Calculated properties

Q: What does LAK on r2SCAN geometries give for an O atom (bonded to 1 In and 3 Zn; 2.48 Å from the defect) at an O vacancy (charge +2; the missing O was bonded to 1 In and 3 Zn; nearest metals Zn at 2.0 Å, In at 2.2 Å, Zn at 2.4 Å, Zn at 2.7 Å and Zn at 3.3 Å) in amorphous InGaZnO4 (remark: such values missed their lab check; a learned potential made the glass; includes a lasting rearrangement of the glass)?
A: The quadrupole coupling C_Q of ¹⁷O is -2.48 MHz.

Task: estimate the LAK on r2SCAN geometries result for an O atom (bonded to 2 Ga and 1 Zn; 3.96 Å from the defect) at an O vacancy (charge +2; the missing O was bonded to 1 In and 2 Ga; nearest metals In at 2.2 Å, Ga at 2.7 Å, Ga at 2.8 Å, In at 3.3 Å and Ga at 3.5 Å) in amorphous In-Ga-Zn-O (In:Ga:Zn = 1:4:1) (remark: such values missed their lab check; a learned potential made the glass; the sign means little, as η is near 1).
Answer: quadrupole coupling C_Q of ¹⁷O -3.96 MHz